First-principles data

crystal	space group	theory	remark	result
Li$_{3}$TlU$_{2}$Se$_{6}$	#12	r2SCAN+rVV10	-	saturation magnetic polarisation J$_{s}$ 0.15 T
BaPm2PdO5	P4/mbm	r2SCAN	-	ab-plane effective electron mass 3.6 m_e; m$_{e}$* along c 3.0 m_e
C2O5F2	P41212	r2SCAN+rVV10	-	average partial charge on carbon by Bader partitioning 2.40 e; average partial charge on oxygen by Bader partitioning -0.70 e; average partial charge on fluorine by Bader partitioning -0.65 e
Cs5InCl6	C2/m	r2SCAN+rVV10	-	formation energy relative to the convex hull 73 meV per atom; E$_{coh}$ per atom 3.26 eV per atom; density ρ 3.46 g/cc
BaPdMoO6	P312	r2SCAN	-	shear elastic modulus 35.3 GPa; tensile modulus 94.1 GPa; Poisson ratio 0.33; density ρ 5.32 g/cc; bulk modulus 88.5 GPa; universal anisotropy index A^U 1.1
2H-LiTaS$_{2}$	#194	r2SCAN	-	heat of formation -1.45 eV per atom
Co$_{4}$B$_{6}$O$_{13}$	#217	r2SCAN+U	-	separation of the two highest valence bands in the VBM spin channel 0.00 eV
Ba$_{3}$ZnRuIrO$_{9}$	#164	r2SCAN	-	stiffness matrix element C$_{11}$ 198 GPa; stiffness matrix element C$_{12}$ 87.5 GPa; stiffness matrix element C$_{13}$ 72.4 GPa; stiffness matrix element C$_{33}$ 211 GPa; stiffness matrix element C$_{44}$ 37.3 GPa; stiffness matrix element C$_{14}$ 1.9 GPa
BaPd$_{2}$As$_{2}$	#11	r2SCAN	-	electron occupation of the 5p subshell per barium atom 6.0; centre of gravity of the occupied Ba 5p states with respect to the Fermi energy -13.19 eV; electron occupation of the 4d subshell per palladium atom 9.3; centre of gravity of the occupied Pd 4d states with respect to the Fermi energy -3.19 eV; electron occupation of the 4s subshell per arsenic atom 1.7; centre of gravity of the occupied As 4s states with respect to the Fermi energy -11.01 eV
Ti$_{4}$WC$_{5}$	#166	r2SCAN	-	partial DOS of Ti 3d states at E$_{F}$ per eV and Ti atom 0.21; partial DOS of W 5d states at E$_{F}$ per eV and W atom 0.43; partial DOS of C 2p states at E$_{F}$ per eV and C atom 0.12
Ba$_{6}$PtCuAu$_{2}$	#146	r2SCAN	metallic, and in good metals electrons carry most of the heat	Pugh's ductility index (B/G) 2.32; longitudinal sound velocity v$_{L}$ 2.40 km/s; transverse elastic wave velocity v$_{t}$ 1.26 km/s; mean acoustic wave velocity 1.40 km/s; characteristic Debye temperature Θ 120 K; lower limit of lattice thermal conductivity 0.22 W/mK
Mn$_{4}$AlSiC$_{2}$	#187	r2SCAN	-	electron occupation of the 3d subshell per manganese atom 5.7; centre of gravity of the occupied Mn 3d states with respect to the Fermi energy -2.95 eV; electron occupation of the 3p subshell per aluminum atom 2.4; centre of gravity of the occupied Al 3p states with respect to the Fermi energy -3.92 eV; electron occupation of the 3p subshell per silicon atom 2.9; centre of gravity of the occupied Si 3p states with respect to the Fermi energy -4.80 eV